Formula & Symmetry & Theory & Result \\
\hline
AlIr₂Mg₂ & Immm, No. 71 & r2SCAN & Ir 5d electron count per atom (filled states) 8.5; E_F-referenced center of mass of the occupied Ir 5d partial DOS -2.52 eV; Al 3p electron count per atom (filled states) 2.4; E_F-referenced center of mass of the occupied Al 3p partial DOS -3.71 eV \\
BaPuTi2O6 & P4/mmm & r2SCAN+U & Ba 5p electron count per atom (filled states) 5.9; E_F-referenced center of mass of the occupied Ba 5p partial DOS -13.74 eV; Pu 6d electron count per atom (filled states) 1.0; E_F-referenced center of mass of the occupied Pu 6d partial DOS -6.06 eV; Pu 5f electron count per atom (filled states) 5.3; E_F-referenced center of mass of the occupied Pu 5f partial DOS -2.19 eV \\